Computed values

| Crystal | Symmetry | Method | Volume [Å³/atom] |
|---|---|---|---|
| Al<sub>6</sub>PAs<sub>5</sub> | R3, rhombohedral | DFT-r2SCAN | 22.5 |
| InB3P3As | Cm | DFT-r2SCAN | 15.4 |